Computed values

Calculations on 2H-AgCoO2 (P63/mmc) with GGA-PBE yield a computed smallest direct gap of 0.469 eV.

With HSE, we obtain for ordered CaSe0.5Te0.5(11-20) surface (#166) (4.4 Å film) a computed smallest direct gap of 3.130 eV.